Calculations on LiTcSn4 (I4/mcm) with r²SCAN+rVV10 yield a total magnetic moment per atom of 0.0 μB per atom. Calculations on the (101) surface of Ba3Sn2 (P4/mbm) with r²SCAN+rVV10 yield a γ_surf of 0.6 J m-2.